| Formula | Space group | System | Functional | Remark | Principal ⁷⁵As hyperfine value (smallest in size) [MHz] | Principal ⁷⁵As hyperfine value (middle in size) [MHz] | Principal ⁷⁵As hyperfine value (largest in size) [MHz] |
|---|---|---|---|---|---|---|---|
| zinc blende gallium arsenide | F-43m, cubic | vacant Ga site (VGa), charge 0, spin 3/2, about C3v symmetry, nucleus: As with 3 Ga at 2.45 to 2.46 Å, 3.85 Å from the atom with the most spin, mean of 3 alike | HSE06 hybrid DFT | the isotropic part lacks core polarization; in a test radical the isotropic part was over 25% off the all-electron value | 91.2 | 92.9 | 225 |